Calculated properties

gaseous XeF2 (name: xenon difluoride) was studied in binary-encounter-Bethe (BEB) theory on G0W0 levels//ωB97X-D3(BJ) (remark: not checked against measurements), where its electron energy E$_{max}$ at peak ionization cross section equals 94 eV.

Within binary-encounter-Bethe (BEB) theory on G0W0 levels//ωB97X-D3(BJ), gaseous InMe2(NEtMe) (name: (ethylmethylamido)dimethylindium) (remark: not checked against measurements) is found to have an electron energy E$_{max}$ at peak ionization cross section of 72 eV.

gaseous CH3CF=CH2 (name: 2-fluoropropene) was studied in binary-encounter-Bethe (BEB) theory on G0W0 levels//ωB97X-D3(BJ) (remark: not checked against measurements), where its electron energy E$_{max}$ at peak ionization cross section equals 84 eV.

Within binary-encounter-Bethe (BEB) theory on G0W0 levels//ωB97X-D3(BJ), gaseous TeOBr2 (name: dibromooxotellurium) (remark: not checked against measurements) is found to have an electron energy E$_{max}$ at peak ionization cross section of 66 eV.

gaseous nPrCOOH (name: butyric acid) was studied in binary-encounter-Bethe (BEB) theory on G0W0 levels//ωB97X-D3(BJ) (remark: not checked against measurements), where its electron energy E$_{max}$ at peak ionization cross section equals 82 eV.

gaseous S(OiPr)2 (name: diisopropoxosulfur) was studied in binary-encounter-Bethe (BEB) theory on Hartree-Fock orbitals with an ωB97M-V threshold (remark: not checked against measurements), where its electron energy E$_{max}$ at peak ionization cross section equals 80 eV.

gaseous SiI(OMe)3 (name: iodotrimethoxysilane) was studied in binary-encounter-Bethe (BEB) theory on G0W0 levels//ωB97X-D3(BJ) (remark: not checked against measurements), where its electron energy E$_{max}$ at peak ionization cross section equals 74 eV.

gaseous Se(OEt)2 (name: diethoxoselenium) was studied in binary-encounter-Bethe (BEB) theory on G0W0 levels//ωB97X-D3(BJ) (remark: not checked against measurements), where its electron energy E$_{max}$ at peak ionization cross section equals 76 eV.

gaseous SnF2Br (name: bromodifluorotin) was studied in binary-encounter-Bethe (BEB) theory on G0W0 levels//ωB97X-D3(BJ) (remark: not checked against measurements), where its electron energy E$_{max}$ at peak ionization cross section equals 78 eV.

Within binary-encounter-Bethe (BEB) theory on G0W0 levels//ωB97X-D3(BJ), gaseous Zn(OtBu) (name: (tert-butoxo)zinc) (remark: not checked against measurements) is found to have an electron energy E$_{max}$ at peak ionization cross section of 80 eV.

gaseous Te(tBu)Cl (name: (tert-butyl)chlorotellurium) was studied in binary-encounter-Bethe (BEB) theory on Hartree-Fock orbitals with an ωB97M-V threshold (remark: not checked against measurements), where its electron energy E$_{max}$ at peak ionization cross section equals 68 eV.

Within binary-encounter-Bethe (BEB) theory on G0W0 levels//ωB97X-D3(BJ), gaseous SbCl3(OMe2) (name: trichloro(dimethyl ether)antimony) (remark: not checked against measurements) is found to have an electron energy E$_{max}$ at peak ionization cross section of 69 eV.

gaseous InEt (name: ethylindium) was studied in binary-encounter-Bethe (BEB) theory on G0W0 levels//ωB97X-D3(BJ) (remark: not checked against measurements), where its electron energy E$_{max}$ at peak ionization cross section equals 68 eV.

gaseous EtSH (name: ethanethiol) was studied in binary-encounter-Bethe (BEB) theory on G0W0 levels//ωB97X-D3(BJ) (remark: not checked against measurements), where its electron energy E$_{max}$ at peak ionization cross section equals 68 eV.

Within binary-encounter-Bethe (BEB) theory on G0W0 levels//ωB97X-D3(BJ), gaseous SiMe2(NHtBu) (name: (tert-butylamido)dimethylsilicon) (remark: not checked against measurements) is found to have an electron energy E$_{max}$ at peak ionization cross section of 70 eV.